Simulation summary

CeHf7O16 (P-1), (100) surface, ending in O over O and 2 O by r2SCAN → specific surface energy 1.4 J m-2
CaGa2Pt (Cmcm, #63), (001) slab, outermost layer Ga, subsurface CaPt by r2SCAN → specific surface energy 1.1 J m-2
GdInO3 (gadolinium indate) (P6_3cm, #185), (10-10) slab, outermost layer O, subsurface GdInO, O and GdInO3 by r2SCAN → specific surface energy 1.2 J m-2
PdSb2Sr2 (C2/m, #12), (010) slab, outermost layer PdSb2Sr2, subsurface PdSb2Sr2 by r2SCAN+rVV10 → specific surface energy 1.0 J m-2
FNdS (P4/nmm, #129), (100) slab, outermost layer FNdS, subsurface FNdS by r2SCAN → specific surface energy 1.0 J m-2
Mg3N4W (Pmn2_1, #31), (110) slab, outermost layer Mg, subsurface N and Mg by r2SCAN → specific surface energy 1.3 J m-2
B2Be2CaFNaO6 (Cc, #9), (010) slab, outermost layer Be2O (out of Be2B2O2), subsurface F, O, O, B2O (out of Be2B2O2) and O by r2SCAN → specific surface energy 1.1 J m-2
SmZn2Al2 (I4/mmm), (112) surface, ending in Zn over SmAl2 by r2SCAN → specific surface energy 1.3 J m-2
NdTe2Tl (R-3m, #166), (10-110) slab, outermost layer Te, subsurface TlNd by r2SCAN+rVV10 → specific surface energy 0.4 J m-2
SrAu2SiTe4 (I222), (001) surface, ending in 2 Te over SrAu2Si by r2SCAN+rVV10 → specific surface energy 0.2 J m-2
B1 praseodymium monoarsenide, (110) slab, outermost layer PrAs, subsurface PrAs by r2SCAN+rVV10 → specific surface energy 1.5 J m-2
Ca5Ge3O11 (P-1, #2), (100) slab, outermost layer 2 O, subsurface Ca (out of CaGe), Ge (out of CaGe) and 2 O by r2SCAN → specific surface energy 0.8 J m-2